{"compound": "cubic SrTiO3 (Pm-3m) with Ce at 6.25% of the Sr positions and a dopant density of 1.0 × 10²¹ /cm³", "system": "neutral dopants in a periodic supercell, undoped r2SCAN lattice parameters, without SOC", "method": "r²SCAN", "remark": "the same calculation in HSE06 missed its lab check; forms that distort the whole host were lower", "optical effective mass for the same electron doping modeled by a rigid Fermi-level shift in the undoped host [mₑ]": 0.737, "unscreened plasma frequency ħω_p (rigid-band model of the undoped host, same electron density) [eV]": 1.40}
{"compound": "cubic SrTiO3 (Pm-3m) with Sb at 12.5% of the Ti positions and a dopant density of 2.1 × 10²¹ /cm³", "system": "neutral dopants in a periodic supercell, undoped r2SCAN lattice parameters, without SOC", "method": "LAK on r2SCAN geometries", "remark": "the same calculation in HSE06 missed its lab check; forms that distort the whole host were lower", "optical effective mass for the same electron doping modeled by a rigid Fermi-level shift in the undoped host [mₑ]": 0.818, "unscreened plasma frequency ħω_p (rigid-band model of the undoped host, same electron density) [eV]": 1.88}